MgO in Fm-3m, B on O's site, neutral, 3 unpaired electrons by r2SCAN → distance from B to Mg (the 6 nearest Mg) 2.21 Å, stretching force constant between B and Mg (the 6 nearest Mg) 5.3 eV/Å²